Task: estimate the r2SCAN+rVV10 result for Au_1 on Os(0001).
Answer: adatom–Os bond length (shortest) at the most stable site 2.69 Å, height h at the preferred adsorption site, above the top atom of the clean surface 2.17 Å, net Bader charge at the lowest-energy adsorption site -0.19 e, adatom local spin magnetic moment, magnitude, by Hirshfeld analysis at the energetically most favourable site 0.00 μ_B and hcp versus fcc hollow energy difference, hcp minus fcc -0.005 eV